DFT (r2SCAN) gives a freestanding sheet of CdGeI<sub>6</sub> (in-plane strain: +1.6%, biaxial) an EA of 5.78 eV. MS2 predicts that a freestanding sheet of GeSb<sub>2</sub>Se<sub>4</sub> (remark: doubtful) has an EA of 5.46 eV. PBE0@PBE gives a freestanding sheet of MoSSe (in-plane strain: +1%, biaxial) (remark: doubtful) an EA of 3.06 eV. DFT-PBEsol gives a freestanding sheet of gallium telluride an EA of 3.82 eV. optB88-vdW gives a freestanding sheet of Bi<sub>2</sub>GeTe<sub>4</sub> (in-plane strain: +3%, biaxial) (remark: doubtful) an EA of 4.94 eV. WC gives a freestanding sheet of Mo<sub>3</sub>SSe<sub>7</sub>W (in-plane strain: -2%, biaxial) (remark: doubtful) an EA of 3.81 eV. DFT (r2SCAN) predicts that a freestanding sheet of Hf<sub>3</sub>S<sub>4</sub>Se<sub>2</sub> (in-plane strain: -0.75%, biaxial) has an EA of 4.97 eV. revPBE predicts that a freestanding sheet of CdGeO<sub>4</sub>Sn<sub>2</sub> (constrained to the Sn<sub>2</sub>GeZnO<sub>4</sub> lattice) (remark: doubtful) has an EA of 2.95 eV. DFT-PBEsol predicts that a freestanding sheet of gallium selenide (in-plane strain: +2%, biaxial) has an EA of 4.11 eV. DFT (LDA) gives a freestanding sheet of InSbSeTe<sub>2</sub> (constrained to the SbBiSeTe<sub>2</sub> lattice) (remark: doubtful) an EA of 4.60 eV. DFT-PBEsol predicts that a sheet of SnO (+3% uniaxial strain along a shortest lattice vector, other dimensions held) has an EA of 2.57 eV. WC gives a freestanding sheet of SSeW (remark: doubtful) an EA of 3.97 eV. DFT-PBEsol gives a freestanding sheet of indium(I) iodide (in-plane strain: -1.6%, biaxial) an EA of 2.72 eV. PBE+D3(BJ) predicts that a freestanding sheet of Cl<sub>4</sub>HgZn has an EA of 5.03 eV. DFT-PBEsol predicts that a freestanding sheet of SSe<sub>3</sub>SiSn (in-plane strain: +2.4%, biaxial) (remark: doubtful) has an EA of 5.86 eV. HSE06@PBE predicts that a freestanding sheet of indium monoselenide has an EA of 4.02 eV. DFT-PBE predicts that a freestanding sheet of BaGeO<sub>2</sub> (constrained to the PbGeO<sub>2</sub> lattice) has an EA of 0.95 eV. DFT-PBE predicts that a freestanding sheet of Hf<sub>2</sub>S<sub>8</sub>SnTi (in-plane strain: +0.8%, biaxial) has an EA of 5.79 eV. hybrid DFT (HSE06) predicts that a freestanding sheet of AsPSe<sub>2</sub>Te (uniaxially strained in-plane by +1.5%, normal to a shortest lattice vector) (remark: doubtful: the step to a band edge, which was taken from another method's bands, may not hold here) has an EA of 4.57 eV. optB88-vdW predicts that a freestanding sheet of Ga<sub>6</sub>S<sub>3</sub>Se<sub>2</sub>Te (ε = +1.6% along the shortest lattice translation, zero transverse strain) (remark: doubtful) has an EA of 4.25 eV. DFT (LDA) predicts that a freestanding sheet of InSScTe<sub>2</sub> (in-plane strain: -1%, biaxial) (remark: doubtful) has an EA of 4.83 eV. PBE+D3(BJ) predicts that a freestanding sheet of Bi<sub>2</sub>Se<sub>2</sub>Te (in-plane strain: -1.5%, biaxial) has an EA of 4.55 eV. PBE0@PBE predicts that a sheet of WSe2 (on the lattice of WS2) has an EA of 2.95 eV. PBEsol+D3 gives a freestanding sheet of Bi<sub>4</sub>S<sub>3</sub>Se<sub>3</sub> an EA of 5.49 eV.